Calculated properties

Task: estimate the DFT-r2SCAN result for TiNb4Ru5 [P4/mmm].
Answer: mean atomic volume 15.5 Å^3/atom